First-principles data

Within optB88-vdW//rev-vdW-DF2, Ir(MeCp)(cod) adsorbed on Ir(111) precovered with 1.2 (MeCp) per nm² (1.61 nm² cell, cod: 1,5-cyclooctadiene) (remark: the same calculation in rev-vdW-DF2 missed its lab check on clean surfaces; it binds differently on the clean surface) is found to have a change in adsorption energy relative to the clean surface (positive = weaker binding) of -0.03 eV.
An N atom (in C11H24N3Zr, which has no bond to the surface; bonded to 2 C and Zr; one of 2 alike) of reacted ZrCp(NMe2)3 (turned into C11H24N3Zr (with H from the slab, with no bond to the surface)) on 1 ML H(fcc)/Ru(0001) (surface coverage 0.99 nm⁻²) was studied in RPBE ΔSCF on r²SCAN+rVV10 geometries (remark: not checked against measurements; other products may be lower; the hole is probably overscreened in this small cell; a charge-transfer final state, so the main line may lie higher), where its N 1s binding energy plus the adsorbate-free surface's work function, minus the 1s binding energy of N bonded to 2 C and Zr in gas-phase ZrCp(NMe2)3 equals 1.53 eV.
The recoil ejection of O from the surface of bare rutile GeO2(110) (primary knock-on atom O in the topmost position, 2 O–Ge bonds to the slab, directed along the normal toward vacuum, 1.07 nm² cell, 0 K) was studied in HSE06 on r²SCAN geometries (remark: not checked against measurements), where its vertical dissociation energy for removing a neutral oxygen atom at fixed geometry equals 6.32 eV.
A rhodium-for-carbon substitution (RhC) in zinc-blende silicon carbide (defect charge of +1) was studied in HSE06 (remark: from a small supercell, whose images affect the defect strongly), where its separation between the rhodium atom and each of its 4 nearest silicon atoms equals 2.17 Å and its Rh–Si stretching force constant for the 4 nearest Si neighbors equals 17.6 eV/Å².